First-principles data

r2SCAN run on hexagonal Mg2Sc2O5 (P6_3/mmc), -4.5% [1-100] uniaxial strain finished: volume = 12.1 Å³/atom
PBEsol run on InAl4AsSb4 (I-4), at 1 GPa finished: volume = 28.3 Å³/atom